DFT results

Task: estimate the PBE result for LaMnAu2 (#123) (+2% biaxial (001) strain at constant perpendicular cell length).
Answer: density of states within about 0.2 eV of the Fermi level 0.698 states/eV per atom, mean Fermi velocity 4.185 10⁵ m/s, spin polarisation near the Fermi level -27.45 % and largest spin moment on one atom 3.998 μB

Q: What does r2SCAN give for ZrW2MoN4 (#10) (-3% isotropic strain within the (001) plane)?
A: The density of states within about 0.2 eV of the Fermi level is 0.391 states/eV per atom.

Task: estimate the PBE result for HfZrCrN3 (#107).
Answer: density of states within about 0.2 eV of the Fermi level 0.342 states/eV per atom, spin polarisation near the Fermi level 5.59 % and largest spin moment on one atom 2.311 μB

Task: estimate the PBEsol result for Ni3Si2 (P-6m2).
Answer: density of states within about 0.2 eV of the Fermi level 0.426 states/eV per atom

Task: estimate the TPSS result for NbWCN (Pmma).
Answer: density of states within about 0.2 eV of the Fermi level 0.233 states/eV per atom

Task: estimate the PBEsol result for TiNbN2 (#123) (-2.4% biaxial (001) strain at constant perpendicular cell length).
Answer: density of states within about 0.2 eV of the Fermi level 0.428 states/eV per atom, mean Fermi velocity 8.168 10⁵ m/s, energy relative to the unstrained cell 31.16 meV/atom and mean in-plane stress, positive in tension -22.19 GPa

Q: What does PBE give for La2NiZnSb4 (#115) (-2.4% isotropic strain within the (110) plane)?
A: The density of states within about 0.2 eV of the Fermi level is 0.340 states/eV per atom and the mean in-plane stress, positive in tension is -3.011 GPa.

Q: What does AM05 give for Sn3Ge2 (#127) (+0.5% uniaxial deformation along [110])?
A: The density of states within about 0.2 eV of the Fermi level is 0.469 states/eV per atom.

Task: estimate the PBE result for LiMgPdHg (#216).
Answer: density of states within about 0.2 eV of the Fermi level 0.360 states/eV per atom and mean Fermi velocity 9.406 10⁵ m/s

Q: What does WC give for Co2CuAl2 (#139)?
A: The density of states within about 0.2 eV of the Fermi level is 0.774 states/eV per atom, the spin polarisation near the Fermi level is -53.51 % and the largest spin moment on one atom is 1.196 μB.

Q: What does rev-vdW-DF2 give for Ge2NbAsTe5 (#156)?
A: The density of states within about 0.2 eV of the Fermi level is 0.509 states/eV per atom.

Task: estimate the PBEsol result for Mo2IrCo (#156) (+0.5% isotropic strain within the (0001) plane).
Answer: density of states within about 0.2 eV of the Fermi level 0.983 states/eV per atom, mean Fermi velocity 3.455 10⁵ m/s, spin polarisation near the Fermi level -19.14 %, largest spin moment on one atom 0.720 μB, energy relative to the unstrained cell 1.126 meV/atom and mean in-plane stress, positive in tension 2.760 GPa

Q: What does GFN1-xTB (tight binding) give for Ge3Si2C (#156) (+2% isotropic strain within the (11-20) plane)?
A: The density of states within about 0.2 eV of the Fermi level is 0.147 states/eV per atom, the energy relative to the unstrained cell is 3.700 meV/atom and the mean in-plane stress, positive in tension is 1.455 GPa.

Q: What does PBEsol give for Cr3MnAs4 (P2/m)?
A: The density of states within about 0.2 eV of the Fermi level is 0.649 states/eV per atom, the spin polarisation near the Fermi level is 9.63 % and the largest spin moment on one atom is 2.515 μB.

Task: estimate the optB86b-vdW result for Ga4Se3Te3 (#5) (at the lattice parameters of Sc4Se3Te3).
Answer: density of states within about 0.2 eV of the Fermi level 0.386 states/eV per atom

Task: estimate the PBE+rVV10L result for HfRu2N3 (#164).
Answer: density of states within about 0.2 eV of the Fermi level 0.640 states/eV per atom

Q: What does PBEsol give for GdRh3B (#221) (+1.5% [110]/[001] shear strain)?
A: The density of states within about 0.2 eV of the Fermi level is 0.689 states/eV per atom, the spin polarisation near the Fermi level is 0.06 %, the largest spin moment on one atom is 6.806 μB, the energy relative to the unstrained cell is 0.719 meV/atom and the shear stress is 1.061 GPa.

Q: What does PBE give for murashkoite (FeP) (+3% isotropic strain within the (010) plane) (remark: doubtful)?
A: The density of states within about 0.2 eV of the Fermi level is 0.165 states/eV per atom.

Q: What does LDA give for Ti2GaAl (#47) (+2% isotropic strain within the (001) plane)?
A: The density of states within about 0.2 eV of the Fermi level is 0.873 states/eV per atom.

Q: What does RPBE give for Ta2W3 (#69) (+2% uniaxial deformation along [100], cell otherwise fixed)?
A: The density of states within about 0.2 eV of the Fermi level is 0.599 states/eV per atom.

Q: What does PBEsol give for InLiSe (#123)?
A: The density of states within about 0.2 eV of the Fermi level is 0.339 states/eV per atom, the mean Fermi velocity is 7.195 10⁵ m/s, the shear modulus (Hill average) is 14.55 GPa, the Young's modulus (Hill average) is 37.41 GPa, the elastic constant C11 is 53.26 GPa and the elastic constant C12 is 18.15 GPa.

Task: estimate the PBEsol result for Ag2CuNbO4 (#187) (remark: doubtful).
Answer: density of states within about 0.2 eV of the Fermi level 0.285 states/eV per atom

Q: What does r²SCAN+D3(BJ) give for SiWO4 (#65)?
A: The density of states within about 0.2 eV of the Fermi level is 0.173 states/eV per atom.

Q: What does PBEsol give for Zr6FeTe2 (#189)?
A: The density of states within about 0.2 eV of the Fermi level is 0.827 states/eV per atom.